ligand-exchange equilibrium [TeO(HO2)2(OH)3]⁻ + H2O2 ⇌ [TeO(HO2)3(OH)2]⁻ + H2O in water, ligand, in any protonation state: peroxide by LC-ωPBE-D3(BJ)/SMD//B3LYP-D4 with no outer waters (remark: not checked against measurements, and ωB97M-V/SMD's mean absolute error on binding constants is 8.1 log units) -> base-10 logarithm of the equilibrium constant at 25 °C -4.1
aqueous complexation of [Zr(OH)2(H2O)6]²⁺ by C5H8O2 yielding [Zr(C5H7O2)(OH)(H2O)4]²⁺ + 3 H2O, ligand, in any protonation state: acetylacetonate by ωB97M-V/SMD//B3LYP-D4 with no outer waters (remark: not checked against measurements, and ωB97M-V/SMD's mean absolute error on binding constants is 8.1 log units) -> base-10 logarithm of the equilibrium constant at 25 °C 8.5, standard Gibbs free energy of reaction at 25 °C -48.3 kJ mol⁻¹
reaction [Zr(OH)4(H2O)2] + NCS⁻ + H⁺ ⇌ [Zr(NCS)(OH)3(H2O)2] + H2O in aqueous solution, ligand, in any protonation state: thiocyanate by ωB97M-V/C-PCM//B3LYP-D4 with no outer waters and a literature proton hydration energy (remark: not checked against measurements, and ωB97M-V/SMD's mean absolute error on binding constants is 8.1 log units) -> base-10 logarithm of the equilibrium constant at 25 °C 6.2
ligand-exchange equilibrium [VO2(OH)2]⁻ + C4H6O6 ⇌ [VO2(C4H4O6)(H2O)]⁻ + H2O in water, ligand, in any protonation state: L-tartrate by ωB97M-V/C-PCM//B3LYP-D4 with no outer waters (remark: not checked against measurements, and ωB97M-V/SMD's mean absolute error on binding constants is 8.1 log units) -> base-10 logarithm of the equilibrium constant at 25 °C 2.4